LaAsP(001) (space group P2_1/c), 10.1 Å thick film by HSEsol+SOC -> calculated smallest direct gap 0.952 eV
PtPd6Au (space group P4/mmm), neutral Pd vacancy (next to 4 Au and 8 Pd), 32-atom cell, from the pure elements by HSE06 (remark: doubtful: it includes the strain energy of another functional's geometry) -> formation energy 0.95 eV
Fe5Co3Pt2(110) (space group P4/mmm), 7.7 Å thick film by r2SCAN -> work function 4.86 eV
Ba2ZnSn (space group Fm-3m) by PBEsol -> longitudinal speed of sound in a polycrystal 3.036 km/s, transverse speed of sound in a polycrystal 1.752 km/s, elastic Debye temperature 177.5 K
CoB2SnO6 (space group R-3), F incorporated on the O sublattice, 1/18 substitution by r2SCAN -> lattice constant a 4.761 Å, lattice constant c 15.07 Å, mean distance from the doped site to its nearest neighbour 1.429 Å, change in volume per atom 2.341 %
Mg5Zn4Al4 (space group I4/m) by PET-OMAD-S (machine-learned potential) (remark: without LO-TO splitting) -> highest zone-center phonon frequency 285 cm-1
Ca2PbBr6 (space group C2/m), sheet, 1 monolayer by HSE06+D3 -> ionization energy 7.71 eV
orthorhombic yttrium orthoferrite by HSE06 (remark: doubtful: the run may have ended in a false, metastable or unconverged electronic or spin state) -> largest spin moment on one atom 2.708 μB
ordered PbTi0.5Zr0.5O3 (space group Pmm2) by HSE06 -> volume 13.9 Å³/atom
silicon dioxide (space group P1), neutral Fe in an interstitial position, 48 atoms/cell by r2SCAN+rVV10 -> calculated gap between filled and empty levels 1.198 eV
FeNbGe2(100) (space group P4/nmm), 5.4 Å thick film by r2SCAN -> density of states within about 0.2 eV of the Fermi level 0.593 states/eV per atom, spin polarisation near the Fermi level -17.74 %, largest spin moment on one atom 3.030 μB
Zr3FeN(110) (space group Cmcm), 6.2 Å thick film by PBEsol+DMFT -> largest lasting moment of a d shell in the paramagnet 0.381 μB, largest instantaneous moment of a d shell 1.818 μB, mass enhancement of the quasiparticles 1.179
SrMg2Ir2, (100) film, thickness: approx. 11 Å, indexing: ordered cell by HISS -> calculated band gap 0.00 eV
La2PtGe3 (space group Pmm2) by r2SCAN+SOC -> density of states within about 0.4 eV of the Fermi level 0.427 states/eV per atom
MgNiIn(010) (space group Pnma), 8.6 Å thick film by rev-vdW-DF2 -> work function 4.18 eV
V2MoFe (space group Fm-3m) by PBEsol -> volume 12.6 Å³/atom
ordered ZrSb0.5As0.25P0.25 (space group P-3m1), neutral Zr vacancy (3-fold site), 32 atoms/cell by r2SCAN -> density of states within about 0.4 eV of the Fermi level 0.429 states/eV per atom
hexagonal cupric sulfide, neutral Cu vacancy (4-fold site), sulfur-rich, 36 atoms/cell by r2SCAN -> formation energy 0.25 eV
ZrFeSb(11-20) (space group P6_3mc), 10.8 Å thick film by PBEsol (remark: doubtful) -> work function 4.12 eV
MgSc2Hf(10-10) (space group R-3m), 9.2 Å thick film by optPBE-vdW -> work function 3.57 eV
NbRh5Si (space group P4/mmm), neutral Si on the Rh site (11-fold site), 28-atom host supercell, chemical potentials taken from the elemental phases by r2SCAN+SOC (remark: doubtful: it includes the strain energy of another functional's geometry) -> formation energy -0.27 eV
15R-SiC (space group R3m), Mo substituting for Si (site 5 of 5), 5% Mo by HSE06 (remark: doubtful) -> calculated widest gap near the Fermi level 0.965 eV; vs experiment: undoped SiC (15R, R3m): band gap 3.0 eV (indirect)
NiAu3 (space group P4/mmm) by HSE03 -> density of states within about 0.2 eV of the Fermi level 0.362 states/eV per atom, mean Fermi velocity 7.037 10⁵ m/s
Zr2CuS4 (space group I41/amd), neutral Cu vacancy, 28-atom cell by r2SCAN -> mean outward shift of the defect site's first shell of neighbours 0.019 Å, largest shift of a host atom 0.040 Å